Compound  Symmetry  Functional  Average volume per atom [A^3/atom]
SnSiGe$_{2}$O$_{8}$  Imm2  TPSS  10